Crystal  Case  Method  Remark  Thermochemical reaction threshold ΔE(0 K) [eV]
gas-phase dissociative electron attachment e⁻ + SeHEt → SeEt + H⁻  -  B2GP-PLYP-D3(BJ)//ωB97X-D3(BJ)  not checked against measurements  2.60
ionizing electron–IrH(CO)2 collision producing IrH(CO) + CO⁺ + 2e in the gas phase  -  PBE0-D3(BJ)//ωB97X-D3(BJ)  not checked against measurements  16.23
electron-induced heterolytic cleavage RuF2Cl2 → RuF2Cl⁺ + Cl⁻ in the gas phase  -  PBE0-D3(BJ)//ωB97X-D3(BJ)  not checked against measurements; a ground state's spin is unsure  8.86
electron-induced heterolytic cleavage NbFCl → NbCl⁺ + F⁻ in the gas phase  -  CCSD(T)//ωB97X-D3(BJ)  not checked against measurements  10.37
the gas-phase dissociative electron attachment e⁻ + LaCl2(NEtMe) → LaCl2 + NEtMe⁻  -  PBE0-D3(BJ)//ωB97X-D3(BJ)  not checked against measurements  3.16
electron-impact dissociative attachment of POBr gas forming PBr and O⁻  -  PBE0-D3(BJ)//ωB97X-D3(BJ)  not checked against measurements  4.83
Br⁻ + Bi channel in DEA to gaseous BiBr  -  PBE0-D3(BJ)//ωB97X-D3(BJ)  not checked against measurements  -0.54
gas-phase dissociative ionization e⁻ + HfCpF → HfCp⁺ + F + 2 e⁻  -  ωB97M-V//ωB97X-D3(BJ)  not checked against measurements; spin-contaminated; a ground state's spin is unsure  12.90
electron-impact dissociative attachment of InFBr gas forming InF and Br⁻  -  B2GP-PLYP-D3(BJ)//ωB97X-D3(BJ)  not checked against measurements  -2.02
gas-phase ion-pair formation e⁻ + TiCp(OMe)3 → TiCp(OMe)2⁺ + OCH3⁻ + e⁻  -  PBE0-D3(BJ)//ωB97X-D3(BJ)  not checked against measurements  8.36
the gas-phase ion-pair formation e⁻ + Ti(MeCp)Br3 → Ti(MeCp)Br2⁺ + Br⁻ + e⁻  -  B2GP-PLYP-D3(BJ)//ωB97X-D3(BJ)  not checked against measurements  7.31
gas-phase dissociative ionization e⁻ + AlCl2(OSiMe3) → AlCl(OSiMe3) + Cl⁺ + 2 e⁻  -  r2SCAN-D4//ωB97X-D3(BJ)  not checked against measurements  17.98
electron-induced heterolytic cleavage SnH2(AsH3) → SnH(AsH3)⁺ + H⁻ in the gas phase  -  ωB97M-V//ωB97X-D3(BJ)  not checked against measurements  8.33
the gas-phase dissociative electron attachment e⁻ + AgCl(CNMe) → Ag(CNMe) + Cl⁻  CNMe: methyl isocyanide  B2GP-PLYP-D3(BJ)//ωB97X-D3(BJ)  not checked against measurements  1.03
ionizing electron–GeCl2(OH) collision in the gas phase that yields the GeCl2 cation, a neutral OH fragment and 2 free electrons  -  CCSD(T)//ωB97X-D3(BJ)  not checked against measurements  12.38
gas-phase EI fragmentation pathway C2H6 + e⁻ → C2H5 + H⁺ + 2e⁻  parent molecule: ethane  B2GP-PLYP-D3(BJ)//ωB97X-D3(BJ)  this method's mean absolute error is over its lab check's limit  17.76